DFT results

According to r²SCAN+SOC, Cr$_2$Pt$_3$ (space group I4/mmm, tetragonal) (same cell size and shape as V$_2$Pt$_3$) has a DOS within ~0.2 eV of E$_F$ of 1.055 states/eV per atom, a maximum atom-resolved spin moment of 2.848 Bohr magnetons and a largest single-atom μ$_{orb}$ (magnitude) of 0.065 Bohr magnetons.